Formula & Space group & System & Functional & Result \\
\hline
intermetallic Cu$_2$Co$_3$Ni$_3$ & P4mm & - & EAM (force field) & shear modulus (Hill average) 72.27 GPa; Young's modulus (Hill average) 189.6 GPa; elastic constant C11 220.5 GPa; elastic constant C12 142.0 GPa; elastic constant C13 141.9 GPa; elastic constant C33 219.9 GPa \\
Li$_8$GeO$_6$ & R-3 & (0001)-plane biaxial strain: +0.8% & DFT (PBEsol) & lattice constant a 5.374 Å; lattice constant c 14.62 Å; density 3.055 g/cm³; mean distance to the nearest neighbour 1.926 Å; shortest distance from Ge to its first shell of neighbours 1.961 Å; longest distance from Ge to its first shell of neighbours 1.961 Å \\